HCHO* → CH2* + O* step on the Si-terminated IrSi(011) slab (axes b < a < c)
functional: r²SCAN+rVV10//rev-vdW-DF2
remark: not checked against measurements
surface reaction energy ΔE, each adsorbate in its own cell: 0.31 eV

Si–hfac bond cleavage on Ru(0001) (SiOC(CF3)(CHC(CF3)(O))* → hfac* + Si*), hfac: hexafluoroacetylacetonate
functional: rev-vdW-DF2
remark: not checked against measurements
surface reaction energy ΔE, each adsorbate in its own cell: -0.02 eV

dissociation step *CCHCHCHCCHCHC → *CCHCHCHC + *CHCHC on N/Rh(111) with 4.0 N atoms per nm² already on the surface, A = 1.01 nm²
functional: optB88-vdW//rev-vdW-DF2
remark: not checked against measurements; the layer rearranges into a higher form than its reference, and a lower one may exist
surface reaction energy ΔE, each adsorbate in its own cell: 0.13 eV

dried a-SiO2 with strained, exposed Si sites and 1.4 free OH/nm², reaction PH2(tBu) → PH(tBu)* + H* (opening one of the surface's Si-O bonds; PH2(tBu) = (tert-butyl)phosphine), supercell area of 1.45 nm²
functional: ωB97M-V//r²SCAN+rVV10
remark: not checked against measurements; one patch of a glass that a learned potential made; the slab has a lower form
ΔE_rxn (separated reactants → adsorbed products): -0.77 eV

splitting of surface-bound CH2CCHC into surface-bound CHCCHC and one hydrogen adatom on the nickel/silicon-terminated (010) face of NiSi (b the shortest axis, c the longest)
functional: RPBE//rev-vdW-DF2
remark: not checked against measurements; the surface itself rearranges
surface reaction energy ΔE, each adsorbate in its own cell: 0.66 eV

MoO(OH)I2* dissociation into MoOI2* and OH* on Mo(321)
functional: rev-vdW-DF2
remark: this method puts whole depositions too far uphill; a bond is so stretched that an adsorbate may be little more than its pieces
surface reaction energy ΔE, each adsorbate in its own cell: -0.64 eV

bond cleavage in Ta(NH)F* yielding Ta(NH)* + F* on ε-TaN(10-11) terminated by N atoms
functional: RPBE//rev-vdW-DF2
remark: this method puts whole depositions too far uphill
surface reaction energy ΔE, each adsorbate in its own cell: 0.49 eV

conversion of Ta(N(CH3)2) to Ta plus N(CH3)2 (all adsorbed) on an Al3Ta(110) slab terminated by Al atoms
functional: rev-vdW-DF2
remark: this method puts whole depositions too far uphill
surface reaction energy ΔE, each adsorbate in its own cell: 0.35 eV

MoF6* + SiCl3* -> MoF5* + SiCl3F* on Si-terminated tetragonal MoSi2 (112)
functional: optB88-vdW//rev-vdW-DF2
remark: this method puts whole depositions too far uphill
surface reaction energy ΔE, each adsorbate in its own cell: 0.07 eV

the reaction Al(iPr-amd)* → Al* + iPr-amd* on Co(0001), iPr-amd: N,N'-diisopropylacetamidinate
functional: optB88-vdW//rev-vdW-DF2
remark: this method puts whole depositions too far uphill
surface reaction energy ΔE, each adsorbate in its own cell: 1.17 eV

CuI* → Cu* + I* on Cu(111)
functional: r²SCAN+rVV10//rev-vdW-DF2
remark: this method puts whole depositions too far uphill
surface reaction energy ΔE, each adsorbate in its own cell: 0.05 eV

Si3H8* dissociation into SiH3SiH2* + SiH3* on ScSi(010) with a mixed Sc/Si termination (c < a < b)
functional: rev-vdW-DF2
remark: not checked against measurements
surface reaction energy ΔE, each adsorbate in its own cell: -0.55 eV

H transfer from adsorbed cyclo[C(CH3)CH2CH2CH2CH2] to the Si-terminated PtSi(011) surface (indexed with b < a < c) to form adsorbed cyclo[C(CH3)CH2CH2CH2CH]
functional: r²SCAN+rVV10//rev-vdW-DF2
remark: not checked against measurements
surface reaction energy ΔE, each adsorbate in its own cell: -0.49 eV

SiBCN (amorphous, 8 at% H, model formula Si28B24N54C8H10), reaction B-C + NH3 → B-NH2 + H-C of one molecule with one B-C bond, lowest of all such bonds tested
functional: PBE0-D3(BJ) on r²SCAN+rVV10 geometries
remark: the same calculation in r2SCAN+rVV10 missed its lab check on reaction energies; the glass is a bond-switching model; this glass's gap and easiest reactions may be those of defects
net reaction energy E_rxn (reference: molecule in vacuum and empty glass matrix, negative values favorable): -2.10 eV

bond scission of adsorbed AlH(CH3)2Cl that gives AlH(CH3)Cl* and CH3* on the Al-terminated (100) surface of RuAl
functional: rev-vdW-DF2
remark: this method puts whole depositions too far uphill
surface reaction energy ΔE, each adsorbate in its own cell: -0.05 eV

the reaction CH2CF2* → CHCF2* + H* on Ir(111)
functional: RPBE//rev-vdW-DF2
remark: not checked against measurements
surface reaction energy ΔE, each adsorbate in its own cell: -0.05 eV